orpiment (As2S3) (space group P21/c), -2.4% uniaxial strain along [001]
functional: r2SCAN+D3(BJ)
orientationally averaged effective hole mass (harmonic average): 1.232 m_0
strain energy: 3.737 meV/atom
uniaxial stress (+ tensile, − compressive): -2.067 GPa

ordered PbS0.4Se0.2Te0.4 (space group I4mm, No. 107), +1% biaxial strain parallel to (110)
functional: PBEsol
orientationally averaged effective hole mass (harmonic average): 0.254 m_0
strain energy: 1.688 meV/atom
⟨σ∥⟩ (tension positive): 0.917 GPa

B7P4Sb3 (space group R3m, No. 160)
functional: optB88-vdW
orientationally averaged effective hole mass (harmonic average): 0.322 m_0

BaLaZnNbO6 (space group P1)
functional: PBEsol
remark: doubtful
orientationally averaged effective hole mass (harmonic average): 0.920 m_0

Mg6Te5Se (space group C2/m, No. 12), uniaxially strained by -2.4% along [010]
functional: TASK
orientationally averaged effective hole mass (harmonic average): 0.392 m_0

K5CuAs2 (space group R-3m, No. 166)
functional: LDA
remark: doubtful
orientationally averaged effective hole mass (harmonic average): 1.218 m_0

Bi2SbAsS6Se2 (space group P1, No. 1), in the In2SbAsS6Se2 lattice
functional: PBEsol
orientationally averaged effective hole mass (harmonic average): 0.522 m_0

ordered Na2AuI2.5Cl0.5 (space group C2/m, No. 12)
functional: AM05
orientationally averaged effective hole mass (harmonic average): 0.684 m_0